Simulation summary

nitrogen at a Σ5 (001) twist grain boundary in face-centered cubic rhodium (1.38 at/nm² of solute) was studied in GGA-PBEsol (remark: the same calculation in r2SCAN missed its lab check), where its segregation energy at the most stable site, relative to the most stable site in bulk Rh (negative = bound) equals -0.96 eV. in-plane Sn diffusion at the Rh(111)/TiN(111) coincidence interface (Ti-terminated TiN) (16:13 lattice match, 13.9° rotation, strains of -0.4% and -0.4% in TiN) was studied in GGA-PBEsol (remark: the same calculation in r2SCAN missed its lab check; an idealized interface; metastable, as the host can rebuild around the defect), where its ΔE for moving the solute from its most stable bulk Rh site to the segregation site (negative = downhill) equals -0.22 eV. B diffusion along the coherent interface of Rh(111) with Ru(0001) (near-coincidence match 1:1, rotated through 0°, Ru layer strained in plane by -0.6% and -0.6%) was studied in GGA-PBEsol (remark: the same calculation in r2SCAN missed its lab check; an idealized interface), where its ΔE for moving the solute from its most stable bulk Rh site to the segregation site (negative = downhill) equals -0.07 eV.